{"formula": "trirutile-type nickel tantalate", "case": "vanadium substituting for Ni, 1 in 4", "xc": "GGA-PBEsol", "energy of substitution [eV]": -3.0}
{"formula": "BaSiTe₃", "sg": "P1̄, No. 2", "xc": "PBEsol+D3(BJ)", "calculated Eg (direct) [eV]": 1.241}
{"formula": "In5Ga2P7", "sg": "R3m", "case": "Sn substituting for Ga (site 1 of 2), 1 in 6", "xc": "vdW-DF2", "remark": "doubtful", "net magnetic moment of the simulation cell (spin only) [μB]": 0.376, "largest local spin magnetic moment μ_spin [μB]": 0.060}
{"formula": "LiSr₄B₃N₆", "sg": "Im3̄m, No. 229", "case": "neutral N vacancy, 28-atom cell", "xc": "HSE", "calculated widest band gap in the vicinity of the Fermi level [eV]": 3.030, "calculated HOMO-LUMO gap [eV]": 0.000, "net magnetic moment of the simulation cell (spin only) [μB]": 1, "largest local spin magnetic moment μ_spin [μB]": 0.086}
{"formula": "CuAgB₂Se₄", "sg": "I4̄, No. 82", "xc": "LDA", "calculated bandgap energy [eV]": 1.9}
{"formula": "Sn₂WMo₂S₁₀", "sg": "Cm, No. 8", "case": "isolated sheet, 1 layer", "xc": "rVV10", "E_f [eV atom⁻¹]": -0.5}
{"formula": "V₃W", "sg": "Fm3̄m, No. 225", "xc": "WC", "calculated bandgap energy [eV]": 0.0}
{"formula": "CdAs₄", "sg": "P2₁/c, No. 14", "case": "Pb substituting for As (4-fold site), 1 in 24", "xc": "r²SCAN+SOC", "DOS within ~0.4 eV of EF [states/eV per atom]": 0.116}
{"formula": "In5AlAs6", "sg": "P3m1", "case": "neutral Al-on-As antisite (site 4 of 6), 36-atom cell", "xc": "r²SCAN", "average outward relaxation of the first-neighbor shell around the defect [angstrom]": 0.016, "maximum atomic displacement in the host lattice [angstrom]": 0.076}
{"formula": "Sc₂Cu₂Bi", "sg": "P4/mbm, No. 127", "case": "(101) facet, 6.7 Å film", "xc": "GGA-PBEsol", "calculated bandgap energy [eV]": 0.0}
{"formula": "LiBa₃Ta₂O₉", "sg": "P3̄m1, No. 164", "case": "neutral Ba vacancy (site 1 of 2), 30-atom cell", "xc": "r²SCAN", "average outward relaxation of the first-neighbor shell around the defect [angstrom]": 0.035, "maximum atomic displacement in the host lattice [angstrom]": 0.102}
{"formula": "HfTeH₂", "sg": "R3m, No. 160", "case": "(112̄0) facet, 7.1 Å film", "xc": "sX-LDA", "calculated bandgap energy [eV]": 1.3}
{"formula": "InGaAlP₃", "sg": "Cmc2₁, No. 36", "xc": "GGA-PBEsol", "lowest Γ-point phonon frequency excluding acoustic modes (imaginary reported as negative) [1/cm]": 52.59}
{"formula": "Sn₂Pt₂S₅Se₃", "sg": "Pm, No. 6", "case": "P substituting for S (site 2 of 5), 1 in 10", "xc": "B1WC", "remark": "doubtful: the moment doesn't fit the electron count, so bands are partly filled on this k-mesh", "calculated widest band gap in the vicinity of the Fermi level [eV]": 0.303, "calculated HOMO-LUMO gap [eV]": 0.000, "net magnetic moment of the simulation cell (spin only) [μB]": 0.750, "largest local spin magnetic moment μ_spin [μB]": 0.195}
{"formula": "ZnBi₂MnO₆", "sg": "R3, No. 146", "case": "Al substituting for Zn, 1 in 4", "xc": "PBEsol+DMFT", "largest long-lived d-shell local moment in the paramagnetic state [μB]": 3.886, "maximum equal-time d-shell moment [μB]": 3.973}
{"formula": "V2MoAl", "sg": "P42/mmc", "case": "Re substituting for Mo, 1 in 8", "xc": "r²SCAN+rVV10", "DOS within ~0.4 eV of EF [states/eV per atom]": 1.065}
{"formula": "PoO₂ (polonium(IV) oxide)", "sg": "Fm3̄m, No. 225", "case": "Te substituting for Po, 1 in 16", "xc": "r²SCAN", "cell length a [angstrom]": 5.445, "average nearest-neighbor distance at the 8-coordinate dopant site [angstrom]": 2.331, "ΔV_atom/V_atom [%]": -0.455}
{"formula": "Hf₄GaGeC₂", "sg": "P6̄m2, No. 187", "xc": "r²SCAN", "E_f [eV atom⁻¹]": -0.9}
{"formula": "Ba₄As", "sg": "R3̄m, No. 166", "case": "Rb substituting for Ba (12-fold site), 1 in 28", "xc": "HSE", "energy of substitution [eV]": 0.0}
{"formula": "CuSe2Cl", "sg": "P21/c", "xc": "HISS+SOC", "calculated Eg (direct) [eV]": 2.014, "expt.": "optical gap = 1.6 eV (single crystal, 298 K, spectral reflectance)"}
{"formula": "Ca₂Pt₂SiGe₅", "sg": "Amm2, No. 38", "xc": "MACE-MPA-0 (machine-learned potential)", "E_f [eV atom⁻¹]": -0.6}
{"formula": "Zr₂MoAu", "sg": "P4/mmm, No. 123", "case": "(110) facet, 7.2 Å film", "xc": "r²SCAN", "DOS within ~0.2 eV of EF [states/eV per atom]": 0.963}
{"formula": "TaNbW4", "sg": "P-1", "xc": "r²SCAN+rVV10", "E_f [eV atom⁻¹]": -0.1}
{"formula": "B-type scandium sesquioxide", "sg": "C2/m, No. 12", "case": "vanadium substituting for Sc (site 3 of 3), 1 in 12", "xc": "GGA-PBEsol", "remark": "doubtful: two programs disagree under PBEsol", "largest local spin magnetic moment μ_spin [μB]": 1.707}
{"formula": "ordered Pd₅Se₀.₅S₀.₅", "sg": "P1̄, No. 2", "xc": "HSE", "atomic volume [Å3/atom]": 15}
{"formula": "ZrSi₂C₃", "sg": "Pmm2, No. 25", "case": "neutral C vacancy (site 3 of 4), 48-atom cell, from the pure elements", "xc": "rMS-RPBEl", "remark": "doubtful: it includes the strain energy of another functional's geometry", "defect formation enthalpy ΔHf [eV]": -0.2}
{"formula": "InAl₂BP₄", "sg": "Amm2, No. 38", "xc": "HSE", "calculated widest band gap in the vicinity of the Fermi level [eV]": 1.267, "calculated HOMO-LUMO gap [eV]": 1.267}
{"formula": "V₇Mo₂", "sg": "C2/m, No. 12", "case": "(100) facet, 9.0 Å film", "xc": "r²SCAN+D3(BJ)-ATM", "DOS within ~0.2 eV of EF [states/eV per atom]": 1.091}
{"formula": "Ta₂WMoO₁₁", "sg": "R3m, No. 160", "xc": "r²SCAN+rVV10", "atomic volume [Å3/atom]": 15}
{"formula": "Sc5SnTe5", "sg": "C2/m", "case": "(100) surface, 12.2 Å film", "xc": "r²SCAN+SOC", "WF [eV]": 3.9}
{"formula": "HfZrCu2Sn4", "sg": "P4mm", "case": "Sc substituting for Zr, 1 in 4", "xc": "r²SCAN+SOC", "DOS within ~0.4 eV of EF [states/eV per atom]": 0.402}
{"formula": "Sc₅FeZn₄", "sg": "P4/mmm, No. 123", "xc": "r²SCAN", "lowest Γ-point phonon frequency excluding acoustic modes (imaginary reported as negative) [1/cm]": 67.54}